Calculated properties

tetragonal Ca₂Zr₂N₅ (P4/mmm, tetragonal), in the unit cell of Ba₂Zr₂N₅ by DFT-PBEsol => bulk modulus 65 GPa
tetragonal Rb₂CrCl₂Br₂ (I4/mmm, tetragonal), FM spin arrangement by AM05 => magnetic moment 0.57 μB/atom